r²SCAN+U run on IrPtCoO6 in #163 finished: ⟨V_Bader⟩(Co) = 9.3 Å³, ⟨V_Bader⟩(Pt) = 12.1 Å³, ⟨V_Bader⟩(Ir) = 10.8 Å³, ⟨V_Bader⟩(O) = 11.0 Å³
r2SCAN run on AlGaAu6Ba2 in #12 finished: ⟨V_Bader⟩(Ba) = 27.6 Å³, ⟨V_Bader⟩(Au) = 28.4 Å³, ⟨V_Bader⟩(Ga) = 14.2 Å³, ⟨V_Bader⟩(Al) = 6.6 Å³